Calculated properties

Compound	Space group	System	Theory	Remark	Result
Nb	Im-3m	As substituting for Nb, 3.12% As	TM	-	mean density of states in a window of roughly ±0.4 eV centred on EF 1.274 states/eV per atom
RuY6I10	P-1	I_i^0 center, 34-atom supercell, referenced to the pure elements	LDA	doubtful: it includes the strain energy of another functional's geometry	E_f -1.44 eV
In5RhSc	P4/mmm	Y_Sc center, 1 of 4 replaced	r²SCAN	-	substitution energy E_sub -0.53 eV
LaHBr2	P63/mmc	two-dimensional (2D) nanosheet, 2 ML	HSEsol	-	electron affinity χ 2.84 eV